First-principles data

With r2SCAN+rVV10 on rescaled rev-vdW-DF2 geometries, we obtain for substitutional S at a site 3.1 Å below the W(100) surface (remark: the same calculation in rev-vdW-DF2 missed its lab check on pure metals) a reaction energy for substituting S for W, consuming H2S(g) and releasing H2(g) and W(s) of 2.48 eV and an energy of segregation from the corresponding site 4.6 Å deep to this site (negative if favorable) of -0.74 eV.
Calculations on the Mo_Si defect in the topmost plane of the Si-terminated (111) surface of CoSi2 (Mo relaxes off the site) with BEEF-vdW on rescaled rev-vdW-DF2 geometries (remark: the same calculation in rev-vdW-DF2 missed its lab check on pure metals; the thin clean slab is slightly more stable with its upper planes slid) yield a ΔE_sub (Mo from Mo(s), Si to Si(s)) of 0.69 eV and an energy of segregation from the corresponding site 6.1 Å deep to this site (negative if favorable) of 0.12 eV.
Calculations on the Si-terminated ZrSi2(021) surface with one Si atom at 5.3 Å depth replaced by Cl (axes c < a < b) with rev-vdW-DF2 (remark: this method missed its lab check on pure metals) yield a Cl-for-Si substitutional energy with μ(Cl) = E(HCl, gas) − ½E(H2, gas) and μ(Si) = E(solid Si) per atom of 1.65 eV.
Calculations on I replacing one Si atom in the outermost atomic layer of the Si-terminated (112) surface of tetragonal WSi2 (I relaxes off the site) with RPBE on rescaled rev-vdW-DF2 geometries (remark: the same calculation in rev-vdW-DF2 missed its lab check on pure metals) yield an I-for-Si substitutional energy with μ(I) = E(HI, gas) − ½E(H2, gas) and μ(Si) = E(solid Si) per atom of -0.31 eV and an energy of segregation from the corresponding site 4.4 Å deep to this site (negative if favorable) of -5.14 eV.
With rev-vdW-DF2, we obtain for Sn in place of one Ti atom 4.0 Å below the Al-terminated Al3Ti(110) surface (Sn relaxes off the site) (remark: this method missed its lab check on pure metals) a formation energy of substitutional Sn on the Ti site (relative to bulk solid α-Sn and Ti) of 2.23 eV.
Calculations on stepped Ru(10-15) with one Ru atom at a depth of 2.3 Å replaced by Zn with BEEF-vdW on rescaled rev-vdW-DF2 geometries (remark: the same calculation in rev-vdW-DF2 missed its lab check on pure metals) yield a ΔE_sub (Zn from Zn(s), Ru to Ru(s)) of 0.21 eV and an energy of segregation from the corresponding site 3.9 Å deep to this site (negative if favorable) of -0.16 eV.
Calculations on Ga in place of one Sc atom 2.6 Å below the Al/Sc-terminated Al3Sc(111) surface with RPBE on rescaled rev-vdW-DF2 geometries (remark: the same calculation in rev-vdW-DF2 missed its lab check on pure metals) yield a substitution energy of Ga for Sc (Ga referenced to gas-phase GaH3 minus 3/2 H2, Sc to solid Sc) of 0.93 eV and an energy of segregation from the corresponding site 4.9 Å deep to this site (negative if favorable) of -0.48 eV.
Calculations on W in place of one Cu atom 1.8 Å below the Cu(100) surface with BEEF-vdW on rescaled rev-vdW-DF2 geometries (remark: the same calculation in rev-vdW-DF2 missed its lab check on pure metals) yield a ΔE_sub (W from W(s), Cu to Cu(s)) of 2.16 eV and an energy of segregation from the corresponding site 5.4 Å deep to this site (negative if favorable) of 0.03 eV.
With BEEF-vdW on rescaled rev-vdW-DF2 geometries, we obtain for iodine replacing one host atom in the outermost plane of the rhodium (100) surface (I relaxes off the site) (remark: the same calculation in rev-vdW-DF2 missed its lab check on pure metals; metastable, as the impurity lies lower away from the site) an I-for-Rh substitutional energy with μ(I) = E(HI, gas) − ½E(H2, gas) and μ(Rh) = E(solid Rh) per atom of -1.50 eV and an energy of segregation from the corresponding site 3.7 Å deep to this site (negative if favorable) of -3.74 eV.
Calculations on Ru substituting for one Mo atom at a depth of 5.0 Å in Si-terminated tetragonal MoSi2(112) with BEEF-vdW on rescaled rev-vdW-DF2 geometries (remark: the same calculation in rev-vdW-DF2 missed its lab check on pure metals) yield a ΔE_sub (Ru from Ru(s), Mo to Mo(s)) of 0.04 eV.
Calculations on Pt in place of one Si atom 3.0 Å below the Co/Si-terminated CoSi(100) surface with BEEF-vdW on rescaled rev-vdW-DF2 geometries (remark: the same calculation in rev-vdW-DF2 missed its lab check on pure metals; the clean slab may be magnetic) yield a ΔE_sub (Pt from Pt(s), Si to Si(s)) of 2.14 eV.
Calculations on Al in place of one Ni atom 4.2 Å below the Al/Ni-terminated NiAl(110) surface with rev-vdW-DF2 (remark: this method missed its lab check on pure metals) yield an energy to replace one nickel atom with aluminum, using solid aluminum and ferromagnetic solid nickel as reservoirs of 1.73 eV.